Simulation summary

## bare monoclinic ZrO2(-111), surface O atom (bonded to 2 Zr, and to W of the adsorbate; 0.1 Å above the adsorbate-free surface's top heavy atom) beside reacted WF6 (split into F5W (on O and Zr) and F (on Zr)), coverage 0.75 per nm²
r²SCAN+rVV10 results
remark: other products may be lower
minimum bond distance r_min(O–Zr): 2.13 angstrom
largest bond length d(O–Zr): 2.37 angstrom
O–W bond length to the adsorbate: 1.88 angstrom